DFT results

| Formula | Space group | Theory | ΔEf [eV per atom] | experimental value |
|---|---|---|---|---|
| V2Fe3Ge2 | R3m | r²SCAN | -0.1 | - |
| CsBeF3 | Pnma | r²SCAN | -3.4 | - |
| Ba3Sc2O6 | I4/mmm | r²SCAN | -3.3 | - |
| Y2CS | R-3m | r²SCAN | -1.5 | - |
| Cu2CdGeTe2Se2 | Fmm2 | r²SCAN+rVV10 | -0.3 | - |
| V5CAs3 | P63/mcm | r²SCAN | -0.5 | - |
| Ag2HgSnTe2Se2 | Fmm2 | r²SCAN+rVV10 | -0.2 | - |
| Pr2Br5 | P21/m | r²SCAN+rVV10 | -2.1 | - |
| Cu2HgSiSe2S2 | C2 | r²SCAN | -0.4 | - |
| Li2PtH2 | Immm | r²SCAN | -0.6 | - |
| lead dioxide | Pnma | r²SCAN | -0.9 | PbO2 (β, tetragonal, P42/mnm): formation enthalpy -276.6 kJ/mol (298 K) |
| Sr2YPtO6 | P21/c | r²SCAN | -2.5 | - |
| SrHo2O4 | Pnma | r²SCAN | -3.7 | - |
| wurtzite-stannite Ag2ZnGeS4 | - | r²SCAN | -0.5 | Ag2ZnGeS4 (phase not stated): formation enthalpy -449.2 kJ/mol, or -0.582 eV/atom (298 K) |
| CsSmO2 | P63/mmc | r²SCAN | -2.8 | - |
| Ba3YRhO6 | R-3c | r²SCAN | -2.8 | - |